optB86b-vdW predicts that a bilayer of H-MoSTe (Te-Mo-S from the bottom) on MoSe2 in AbA AbA stacking (registry given bottom first, anions in caps, strained to a shared lattice constant a) (remark: not checked against measurements; sensitive to the choice of valence shells) has a stacking energy relative to AbA BcB of 67.15 meV per unit cell and a vertical distance between the nearest atomic planes of adjacent layers of 3.957 Å.